Compound	Space group	Method	Result
PrNHCl	P6₃mc, No. 186	r²SCAN	nitrogen electric field gradient (V_zz) 4.26 ×10²¹ V/m²; (V_xx − V_yy)/V_zz at the N site 0.00; magnitude of the N quadrupole coupling constant 2.11 MHz; highest ν_NQR(N) 1.58 MHz; hydrogen electric field gradient (V_zz) 3.69 ×10²¹ V/m²; (V_xx − V_yy)/V_zz at the H site 0.00
LaAg₄Zn₂	I4/mmm, No. 139	r²SCAN	lanthanum electric field gradient (V_zz) -4.51 ×10²¹ V/m²; (V_xx − V_yy)/V_zz at the La site 0.00; magnitude of the La quadrupole coupling constant 22.5 MHz; highest ν_NQR(La) 4.81 MHz; silver electric field gradient (V_zz) 6.15 ×10²¹ V/m²; (V_xx − V_yy)/V_zz at the Ag site 0.25
LiCd2AlTe4	I-4	r2SCAN+rVV10	lithium electric field gradient (V_zz) -0.025 ×10²¹ V/m²; (V_xx − V_yy)/V_zz at the Li site 0.00; magnitude of the Li quadrupole coupling constant 0.025 MHz; highest ν_NQR(Li) 0.012 MHz; aluminum electric field gradient (V_zz) -0.128 ×10²¹ V/m²; (V_xx − V_yy)/V_zz at the Al site 0.00
Ta₉VO₂₅	I4̄, No. 82	r²SCAN	vanadium electric field gradient (V_zz) 4.13 ×10²¹ V/m²; (V_xx − V_yy)/V_zz at the V site 0.00; magnitude of the V quadrupole coupling constant 5.19 MHz; highest ν_NQR(V) 1.11 MHz